Calculated properties

At the binary-encounter-Bethe (BEB) theory on Hartree-Fock orbitals with an ωB97M-V threshold level, gaseous B(OEt) (name: ethoxoboron) (remark: not checked against measurements) shows a peak total electron-impact ionization cross section of 8.27 Å² and an electron energy at the peak of the ionization cross section of 78 eV. At the binary-encounter-Bethe (BEB) theory on Hartree-Fock orbitals with an ωB97M-V threshold level, gaseous MoBr2(CO)2 (name: dibromodicarbonylmolybdenum) (remark: not checked against measurements; Hartree-Fock's electronic state may differ from DFT's) shows a peak total electron-impact ionization cross section of 16.8 Å² and an electron energy at the peak of the ionization cross section of 74 eV. According to binary-encounter-Bethe (BEB) theory on Hartree-Fock orbitals with an ωB97M-V threshold, gaseous Si(OH)(OMe)3 (name: hydroxytrimethoxysilane) (remark: not checked against measurements) has a peak total electron-impact ionization cross section of 16.7 Å² and an electron energy at the peak of the ionization cross section of 88 eV. According to binary-encounter-Bethe (BEB) theory on Hartree-Fock orbitals with an ωB97M-V threshold, gaseous AsH2(NEtMe) (name: (ethylmethylamino)arsine) (remark: not checked against measurements) has a peak total electron-impact ionization cross section of 15.0 Å² and an electron energy at the peak of the ionization cross section of 70 eV. At the binary-encounter-Bethe (BEB) theory on Hartree-Fock orbitals with an ωB97M-V threshold level, gaseous VEtCl3 (name: trichloro(ethyl)vanadium) (remark: not checked against measurements; Hartree-Fock's electronic state may differ from DFT's) shows a peak total electron-impact ionization cross section of 17.4 Å² and an electron energy at the peak of the ionization cross section of 74 eV. According to binary-encounter-Bethe (BEB) theory on Hartree-Fock orbitals with an ωB97M-V threshold, gaseous AsF3 (name: arsenic trifluoride) (remark: not checked against measurements) has a peak total electron-impact ionization cross section of 5.48 Å² and an electron energy at the peak of the ionization cross section of 112 eV. At the binary-encounter-Bethe (BEB) theory on Hartree-Fock orbitals with an ωB97M-V threshold level, gaseous GaMe (name: methylgallium) (remark: not checked against measurements) shows a peak total electron-impact ionization cross section of 6.77 Å² and an electron energy at the peak of the ionization cross section of 65 eV. At the binary-encounter-Bethe (BEB) theory on Hartree-Fock orbitals with an ωB97M-V threshold level, gaseous Mo(CO)5(PF3) (name: pentacarbonyl(trifluorophosphine)molybdenum) (remark: not checked against measurements; its ionization threshold is unsure; Hartree-Fock's electronic state may differ from DFT's) shows a peak total electron-impact ionization cross section of 21.9 Å² and an electron energy at the peak of the ionization cross section of 98 eV. According to binary-encounter-Bethe (BEB) theory on Hartree-Fock orbitals with an ωB97M-V threshold, gaseous GeHFCl2 (name: dichlorofluorogermane) has a peak total electron-impact ionization cross section of 9.62 Å². At the binary-encounter-Bethe (BEB) theory on Hartree-Fock orbitals with an ωB97M-V threshold level, gaseous OsF2 (name: osmium difluoride) (remark: not checked against measurements; Hartree-Fock's electronic state may differ from DFT's) shows a peak total electron-impact ionization cross section of 6.71 Å² and an electron energy at the peak of the ionization cross section of 100 eV. According to binary-encounter-Bethe (BEB) theory on Hartree-Fock orbitals with an ωB97M-V threshold, gaseous PF3 (name: phosphorus trifluoride) (remark: not checked against measurements) has a peak total electron-impact ionization cross section of 5.19 Å² and an electron energy at the peak of the ionization cross section of 113 eV. At the binary-encounter-Bethe (BEB) theory on Hartree-Fock orbitals with an ωB97M-V threshold level, gaseous SbHBr (name: bromohydridoantimony) (remark: not checked against measurements) shows a peak total electron-impact ionization cross section of 9.34 Å² and an electron energy at the peak of the ionization cross section of 55 eV. According to binary-encounter-Bethe (BEB) theory on Hartree-Fock orbitals with an ωB97M-V threshold, gaseous AlBr3(py) (name: tribromo(pyridine)aluminium) (remark: not checked against measurements) has a peak total electron-impact ionization cross section of 25.5 Å² and an electron energy at the peak of the ionization cross section of 68 eV. According to binary-encounter-Bethe (BEB) theory on Hartree-Fock orbitals with an ωB97M-V threshold, gaseous AsCl2(NHMe) (name: dichloro(methylamino)arsine) (remark: not checked against measurements) has a peak total electron-impact ionization cross section of 14.6 Å² and an electron energy at the peak of the ionization cross section of 71 eV. At the binary-encounter-Bethe (BEB) theory on Hartree-Fock orbitals with an ωB97M-V threshold level, gaseous SiFClBr (name: bromochlorofluorosilyl radical) (remark: not checked against measurements) shows a peak total electron-impact ionization cross section of 10.1 Å² and an electron energy at the peak of the ionization cross section of 72 eV. According to binary-encounter-Bethe (BEB) theory on Hartree-Fock orbitals with an ωB97M-V threshold, gaseous SiH2(NCMe) (name: (acetonitrile)dihydridosilicon) (remark: not checked against measurements) has a peak total electron-impact ionization cross section of 11.0 Å² and an electron energy at the peak of the ionization cross section of 62 eV.